Calculated properties

hexagonal lanthanum oxide (P-3m1, No. 164), Y–Zr complex (Y_{La}–Zr_{La}), charge -1, atom: Zr with 5 O at 2.08 to 2.16 Å, part of the defect; r2SCAN ΔSCF (remark: such values missed their lab check, which had only other elements); Zr 3d BE shift referenced to the zirconium-on-lanthanum defect with charge +1 -1.74 eV; Zr 3d BE shift due to initial-state effects, relative to the Zr-on-La defect at q = +1 -0.97 eV; final-state relaxation contribution to the Zr 3d BE shift (reference: Zr on the La sublattice at charge +1) -0.77 eV
(100)-oriented orthorhombic Hf0.5Zr0.5O2 on amorphous SiO2, Zr atom (bonded to 6 O at 2.09 to 2.44 Å and 1 Cl at 2.45 Å; bonded to the added Cl; 1.8 Å into the orthorhombic Hf0.5Zr0.5O2 from the interface) at an O vacancy with added Cl (charge -1; 0.6 Å into the orthorhombic Hf0.5Zr0.5O2 from the interface) in a stack; r2SCAN ΔSCF on HSE06 geometries (remark: atoms' shifts narrowly missed their lab check; one small model of the interface; the alloy is an ordered stand-in); Zr 3d core-level shift vs. the average line in pristine orthorhombic Hf0.5Zr0.5O2 -2.34 eV
TiN(001)/m-ZrO2(010)/TiN(001) (+5.5 O/nm²), Zr atom (bonded to 6 O at 2.04 to 2.21 Å; bonded to the added O; 3.1 Å into the monoclinic ZrO2(010) from the electrode's outer plane) at interstitial O (4.3 Å into the monoclinic ZrO2(010) from the electrode's outer plane) in a stack; r2SCAN ΔSCF (remark: atoms' shifts narrowly missed their lab check; one small model of the interface; includes a wider rearrangement of the stack; without the defect, a final state screened by an electron from the metal, up to 1 eV under the poorly screened one; a final state screened by an electron from the metal, up to 1 eV under the poorly screened one); Zr 3d CLS vs. the same atom with the defect absent -0.44 eV
monoclinic zirconia (P21/c, No. 14), Cl–Ga complex (Cl_{O}–Ga_{Zr}), charge -2, on the O site with 3 Zr at 2.05 to 2.16 Å, atom: Zr with 6 O at 2.10 to 2.30 Å, 1 Ga at 2.87 Å and 1 Cl at 2.88 Å, 2.1 Å from the defect; HSE06 ΔSCF on r2SCAN geometries (remark: such values missed their lab check, which had only other elements); EB(Zr 3d) − EB(Zr 3d, perfect crystal) -0.74 eV
slab of orthorhombic Hf0.5Zr0.5O2 between the (001) faces of two tungsten electrodes, with a further 6.0 O atoms per square nanometre, Zr atom (bonded to 6 O at 2.04 to 2.25 Å; 3.4 Å from the defect's centre; 3.1 Å into the orthorhombic Hf0.5Zr0.5O2 from the electrode's outer plane that the polarization points towards) at C on O's site (in the electrode's outer plane that the polarization points towards) in a stack; LAK ΔSCF on r2SCAN geometries (remark: atoms' shifts narrowly missed their lab check; one small model of the interface; the stack has a lower, rebuilt form; atoms move off their sites; without the defect, a final state screened by an electron from the metal, up to 1 eV under the poorly screened one; a final state screened by an electron from the metal, up to 1 eV under the poorly screened one); Zr 3d CLS vs. the same atom with the defect absent 0.01 eV
amorphous ZrO2 on amorphous Al2O3, Zr atom (bonded to 6 O at 2.07 to 2.29 Å; 2.1 Å from the defect's centre; 4.8 Å into the amorphous ZrO2 from the other interface) at an O vacancy (charge 0; 5.5 Å into the amorphous ZrO2 from the interface) in a stack; PBEsol ΔSCF on HSE06 geometries (remark: atoms' shifts narrowly missed their lab check; one small model of the interface); Zr 3d core-level shift with respect to the mean binding energy in the interior of a-ZrO2 without the defect -1.09 eV; Zr 3d binding energy shift due to initial-state effects, relative to the line averaged over the interior of the amorphous ZrO2 before the defect is introduced -0.56 eV; Zr 3d CLS, screening part (ref. mean line inside defect-free a-ZrO2) -0.53 eV
ZrSiO4 (I41/amd), vacancy of O next to a vacancy of Zr, charge 0, atom: Zr with 7 O at 1.97 to 2.24 Å, 3.7 Å from the defect; HSE06 ΔSCF on r2SCAN geometries (remark: such values missed their lab check, which had only other elements); EB(Zr 3d) − EB(Zr 3d, perfect crystal) -0.32 eV
HfZrO4 (Pc), W on Hf's site next to a vacancy of O, polar orthorhombic phase, Hf and Zr in alternate (001) planes, charge -2, on the O site with 2 Zr at 2.04 to 2.16 Å and 1 Hf at 2.13 Å, atom: Zr with 6 O at 2.19 to 2.50 Å and 1 W at 2.70 Å, 1.8 Å from the defect; r2SCAN ΔSCF (remark: such values missed their lab check, which had only other elements; less sure, as charge may have moved towards the hole); EB(Zr 3d) − EB(Zr 3d, perfect crystal) -2.22 eV; final-state contribution to the Zr 3d core-level shift relative to the perfect crystal -0.95 eV
beta-gallium oxide (C2/m, No. 12), Li–Zr complex (Li_{Ga}–Zr_{Ga}), charge -1, on the Ga site with 6 O at 1.94 to 2.07 Å, atom: Zr with 6 O at 1.94 to 2.28 Å, part of the defect; HSE06 ΔSCF on r2SCAN geometries (remark: such values missed their lab check, which had only other elements); Zr 3d BE shift referenced to the zirconium-on-gallium defect with charge +1 -1.14 eV
ZrO2/SiO2/(001) Si heterostructure, Zr atom (bonded to 6 O at 2.01 to 2.15 Å; bonded to the added O; 3.7 Å into the amorphous ZrO2 from the SiO2/ZrO2 interface nearest the channel's lower face) at interstitial O (charge -2; 3.2 Å into the amorphous ZrO2 from the SiO2/ZrO2 interface nearest the channel's lower face) in a stack; HSE06 ΔSCF (remark: atoms' shifts narrowly missed their lab check; one small model of the interface; includes a wider rearrangement of the stack; a final state kept from drawing electrons into an empty level); Zr 3d core-level shift with respect to the mean binding energy in the interior of a-ZrO2 without the defect -0.43 eV
monoclinic HfO2 (P21/c), F on O's site next to Zr on Hf's site, charge +1, on the O site with 3 Hf at 2.04 to 2.14 Å, atom: Zr with 6 O at 2.04 to 2.22 Å and 1 F at 2.30 Å, part of the defect; HSE06 ΔSCF on r2SCAN geometries (remark: such values missed their lab check, which had only other elements); Zr 3d BE shift referenced to the zirconium-on-hafnium defect with charge 0 0.45 eV